With PBE+D3(BJ), we obtain for zinc-blende CdTe (space group F-43m) (on the lattice of HgTe) a reciprocal of the direction-averaged inverse hole effective mass of 0.139 m_e. Measurements on unstrained CdTe (zincblende, F-43m) find a hole mass of 0.63 m_e (300 K). With PBE+D3, we obtain for MgZn2Se3 (space group Imm2) a reciprocal of the direction-averaged inverse hole effective mass of 0.312 m_e. With PBE, we obtain for an atomically thin sheet of ZrPtS2Se2 (+0.75% uniaxial strain in its plane, at right angles to a shortest lattice vector) a reciprocal of the direction-averaged inverse hole effective mass of 0.350 m_e, a strain energy per atom of 0.323 meV atom⁻¹ and a 2D uniaxial stress σ (positive in tension) of 0.405 N/m. With PBEsol, we obtain for orthorhombic MgSiN2 (+3% uniaxial strain along [100], other dimensions held) a reciprocal of the direction-averaged inverse hole effective mass of 1.380 m_e, a strain energy per atom of 8.869 meV atom⁻¹ and a uniaxial stress σ (positive in tension) of 8.951 GPa. With PBE+D3(BJ), we obtain for WMoS2Se2 (space group P-6m2) (+1.5% uniaxial strain along [1-100]) a reciprocal of the direction-averaged inverse hole effective mass of 0.724 m_e, a strain energy per atom of 2.612 meV atom⁻¹ and a uniaxial stress σ (positive in tension) of 2.974 GPa. Calculations on MgSn5O6 (space group P4mm) (+2.4% biaxial strain in the (001) plane, other dimensions held) with PBE+D3(BJ) yield a reciprocal of the direction-averaged inverse hole effective mass of 1.654 m_e and an average in-plane normal stress (+ tensile, − compressive) of 3.940 GPa. With mBJ, we obtain for GeSi2O6 (space group C222) (remark: doubtful) a reciprocal of the direction-averaged inverse hole effective mass of 4.275 m_e. Calculations on CdSn3O4 (space group P4mm) with SCAN yield a reciprocal of the direction-averaged inverse hole effective mass of 0.861 m_e. With r2SCAN+D4, we obtain for demicheleite-(Br) (BiSBr) (+1% biaxial strain in the (010) plane) (remark: doubtful) a reciprocal of the direction-averaged inverse hole effective mass of 1.226 m_e. Calculations on ordered Sn0.75Si0.25C (space group P-43m) with LDA yield a reciprocal of the direction-averaged inverse hole effective mass of 0.502 m_e, a polycrystalline shear modulus in the Voigt-Reuss-Hill approximation of 106.2 GPa, a Young's modulus (Voigt–Reuss–Hill average) of 261.7 GPa, a stiffness matrix element C11 of 256.5 GPa and a stiffness matrix element C12 of 116.0 GPa. Calculations on ordered Sc0.8Al0.2N (space group C2/m) with PBE (remark: doubtful: the gap is so narrow that the bands may be inverted) yield a reciprocal of the direction-averaged inverse hole effective mass of 0.391 m_e. With PBEsol, we obtain for Na3Ba3BiP2 (space group P-6) (+1.8% shear strain between [0001] and [11-20]) a reciprocal of the direction-averaged inverse hole effective mass of 0.225 m_e, a strain energy per atom of 0.744 meV atom⁻¹ and a shear stress τ of 0.437 GPa. With PBE+D3(BJ), we obtain for Al4Te2SeS (space group P3m1) a reciprocal of the direction-averaged inverse hole effective mass of 0.336 m_e, a polycrystalline shear modulus in the Voigt-Reuss-Hill approximation of 17.81 GPa, a Young's modulus (Voigt–Reuss–Hill average) of 44.44 GPa, a stiffness matrix element C11 of 83.68 GPa and a stiffness matrix element C12 of 22.27 GPa. Calculations on tetragonal BiOBr (+1.5% uniaxial strain along [100]) with LDA (remark: doubtful) yield a reciprocal of the direction-averaged inverse hole effective mass of 0.963 m_e. Calculations on Ga2AlPAs2 (space group Imm2) (-1% biaxial strain in the (001) plane) with RPBE yield a reciprocal of the direction-averaged inverse hole effective mass of 0.162 m_e, a strain energy per atom of 1.661 meV atom⁻¹ and an average in-plane normal stress (+ tensile, − compressive) of -1.140 GPa. Calculations on Ba4Hf3ZrS12 (space group P-1) with r2SCAN (remark: doubtful) yield a reciprocal of the direction-averaged inverse hole effective mass of 0.411 m_e. Calculations on SnSi2Ge3 (space group Cc) with LAK yield a reciprocal of the direction-averaged inverse hole effective mass of 0.133 m_e and a relative energy vs. Imm2 ordering of -2.459 meV atom⁻¹. With TPSS, we obtain for ordered AlP0.5As0.5 (space group Ima2) a reciprocal of the direction-averaged inverse hole effective mass of 0.323 m_e. With PBEsol, we obtain for K2SeBr6 (space group Fm-3m) (remark: doubtful) a reciprocal of the direction-averaged inverse hole effective mass of 0.960 m_e. Calculations on a sheet of WMoS2Te2 (+1.2% biaxial strain in its plane) with r2SCAN (remark: doubtful) yield a reciprocal of the direction-averaged inverse hole effective mass of 0.486 m_e. With PBE+D3(BJ), we obtain for ordered GaTe0.25Se0.75 (space group P-3m1) (P-3m1 order with 17% unlike pairs) a reciprocal of the direction-averaged inverse hole effective mass of 0.150 m_e and a relative energy vs. P3m1 ordering of 0.179 meV atom⁻¹. With PBE+D4, we obtain for Rb2CaH2Cl2 (space group P4/mmm) (remark: doubtful) a reciprocal of the direction-averaged inverse hole effective mass of 2.215 m_e. With LDA, we obtain for Hf2ZrTiO8 (space group Pmm2) a reciprocal of the direction-averaged inverse hole effective mass of 1.582 m_e. Calculations on LiAgF2 (space group Cm) (-1.6% uniaxial strain along [100]) with AM05 (remark: doubtful) yield a reciprocal of the direction-averaged inverse hole effective mass of 4.000 m_e. Calculations on NaLiTa2O6 (space group Cmmm) with PBE (remark: doubtful) yield a reciprocal of the direction-averaged inverse hole effective mass of 1.735 m_e. Calculations on rutile ZnF2 (-1.5% uniaxial strain along [001]) with LDA yield a reciprocal of the direction-averaged inverse hole effective mass of 2.615 m_e, a strain energy per atom of 0.986 meV atom⁻¹ and a uniaxial stress σ (positive in tension) of -1.913 GPa. Calculations on ordered Ge0.25Si0.75O2 (space group Immm) (+1.5% biaxial strain in the (010) plane) with optB88-vdW yield a reciprocal of the direction-averaged inverse hole effective mass of 1.342 m_e. With LDA, we obtain for KHF2 (space group I4/mcm) (+1.5% uniaxial strain along [100]) (remark: doubtful) a reciprocal of the direction-averaged inverse hole effective mass of 4.538 m_e. Calculations on Li4SrSe2I2 (space group P4/mmm) (-1% uniaxial strain along [110]) with PBE yield a reciprocal of the direction-averaged inverse hole effective mass of 0.693 m_e. With PBEsol, we obtain for InGa5N6 (space group Cm) (+2% uniaxial strain along [100]) a reciprocal of the direction-averaged inverse hole effective mass of 0.372 m_e, a strain energy per atom of 3.600 meV atom⁻¹ and a uniaxial stress σ (positive in tension) of 4.882 GPa. Calculations on Mg2TiSiO6 (space group R3) with PBEsol yield a reciprocal of the direction-averaged inverse hole effective mass of 1.630 m_e. Calculations on BaCaTi2O6 (space group P4/mmm) (-0.75% biaxial strain in the (001) plane) with PBEsol (remark: doubtful) yield a reciprocal of the direction-averaged inverse hole effective mass of 1.129 m_e.